Simulation summary

When a (100)-oriented CoSi2Ta2 surface (space group C2/m, No. 12) (16.8 Å thick layer) is calculated with HSE06 (remark: doubtful: it includes the strain energy of another functional's geometry), the surface energy per unit area is 2.73 J m-2.

When a (010)-oriented CuGaZr surface (space group Pnma, No. 62) (8.3 Å thick layer) is calculated with GAM (remark: doubtful: it includes the strain energy of another functional's geometry), the surface energy per unit area is 1.86 J m-2.

When the (100) surface of Ag2GeO3 (space group Cmc21) (14.5 Å film) is calculated with PBEsol, the surface energy per unit area is 0.23 J m-2.

When the (010) surface of La8CuSn2 (space group P-1) (12.9 Å film) is calculated with PBEsol, the surface energy per unit area is 0.95 J m-2.

We ran LDA on a (001)-oriented GaMgSc surface (space group Pnma, No. 62) (8.3 Å thick layer) (remark: doubtful: it includes the strain energy of another functional's geometry) and found that its surface energy per unit area is 1.46 J m-2.

We ran MACE-MPA-0 (machine-learned potential) on a (010)-oriented Ag4Se4Si surface (space group Cm, No. 8) (13.2 Å thick layer) and found that its surface energy per unit area is 0.21 J m-2.

When a (110)-oriented Fe2Ni3Pt5 surface (space group P4/mmm, No. 123) (7.6 Å thick layer) is calculated with PET-OMat-S (machine-learned potential), the surface energy per unit area is 2.12 J m-2.

When a (11-20)-oriented C4MoSi2W surface (space group P3m1, No. 156) (7.7 Å thick layer) is calculated with MACE-MPA-0 (machine-learned potential), the surface energy per unit area is 2.25 J m-2.

When a (11-20)-oriented wurtzite MgS surface (18.1 Å thick layer) is calculated with HSE06, the surface energy per unit area is 0.59 J m-2.

When a (101)-oriented AlAu8 surface (space group I4/mmm, No. 139) (14.4 Å thick layer) is calculated with PBEsol, the surface energy per unit area is 1.19 J m-2.

We ran AM05 on a (110)-oriented FeTa5 surface (space group P4/mmm, No. 123) (9.0 Å thick layer) (remark: doubtful: it includes the strain energy of another functional's geometry) and found that its surface energy per unit area is 2.90 J m-2.

When a (110)-oriented BCo2Ni surface (space group I-4, No. 82) (11.8 Å thick layer) is calculated with PBEsol (remark: doubtful: the cells may differ in a second way, such as a distortion that only some of them made, so their differences needn't come from the stated change), the surface energy per unit area is 2.58 J m-2.

We ran PBEsol on a (110)-oriented LaScZn2 surface (space group P4/mmm, No. 123) (4.9 Å thick layer) and found that its surface energy per unit area is 1.13 J m-2.

When a (11-20)-oriented As2LaPd2Sr surface (space group P-3m1, No. 164) (4.3 Å thick layer) is calculated with r2SCAN, the surface energy per unit area is 1.13 J m-2.

When the (010) surface of InSb2Se (space group P-1) (14.0 Å film) is calculated with HSE06 (remark: doubtful: it includes the strain energy of another functional's geometry), the surface energy per unit area is -0.09 J m-2.

We ran HSE06 on a (100)-oriented OZn surface (space group Pnma, No. 62) (19.8 Å thick layer) and found that its surface energy per unit area is 0.74 J m-2.